Q: What does r²SCAN give for the (100) face of Rh2O3(II)-type gallium oxide (film 7.4 angstroms in thickness)?
A: The VBM depth below vacuum is 6.77 eV.

Q: What does SCAN+rVV10 give for the (001) face of wolframite-type gallium tantalate (film 9.9 angstroms in thickness)?
A: The VBM depth below vacuum is 7.29 eV.

Task: estimate the r²SCAN result for the (100) face of ordered InP0.5Sb0.5 (Ima2) (film 10.9 angstroms in thickness).
Answer: VBM depth below vacuum 4.96 eV

Q: What does HSE give for the (010) face of lithium oxide (Li2O) (Pnma) (film 4.6 angstroms in thickness)?
A: The VBM depth below vacuum is 4.72 eV.

Q: What does r²SCAN give for the (001) surface of InI2 (Pnna) (16.6 Å film)?
A: The VBM depth below vacuum is 6.33 eV.

Task: estimate the rMS-RPBEl result for the (100) face of BaH2TeO2F4 (Pmn21) (film 4.1 angstroms in thickness).
Answer: VBM depth below vacuum 6.65 eV

Q: What does HSE give for the (110) face of vanadium dioxide (VO2) (Cmcm) (film 14.0 angstroms in thickness)?
A: The VBM depth below vacuum is 5.02 eV.

Q: What does MGGAC give for the (100) face of AgCsCl2 (P4/nmm) (film 9.9 angstroms in thickness)?
A: The VBM depth below vacuum is 5.72 eV.

Q: What does sX-LDA give for the (11-20) face of cadmium cyanamide (CdCN2) (R-3m) (film 15.9 angstroms in thickness)?
A: The VBM depth below vacuum is 5.64 eV.

Q: What does GGA-PBEsol give for the (100) face of MoAgLiO4 (I-4) (film 7.6 angstroms in thickness)?
A: The VBM depth below vacuum is 6.79 eV.

Q: What does HSE give for the (11-20) face of BiHgAs (R3m) (film 6.0 angstroms in thickness) (remark: doubtful: this k-mesh is coarse for a metal)?
A: The VBM depth below vacuum is 4.64 eV.

Q: What does HSE give for the (100) face of CrCuSrAs2 (I-4m2) (film 4.0 angstroms in thickness)?
A: The VBM depth below vacuum is 4.61 eV.

Q: What does r²SCAN give for the (110) face of BiNa3O4 (P2/c) (film 8.5 angstroms in thickness) (remark: doubtful: the cell's symmetry or starting geometry may have kept it from a lower structure)?
A: The VBM depth below vacuum is 4.36 eV.

Q: What does HSE give for the (100) face of RuCs2O2Cl4 (I4/mmm) (film 10.9 angstroms in thickness)?
A: The VBM depth below vacuum is 7.47 eV.

Task: estimate the HSEsol+SOC result for the (010) face of BaO3 (Aea2) (film 10.7 angstroms in thickness).
Answer: VBM depth below vacuum 5.29 eV

Task: estimate the HSE03 result for the point defect Te_Se in a sheet of ordered HfS1.5Se0.5 (1/6 substitution).
Answer: VBM depth below vacuum 6.43 eV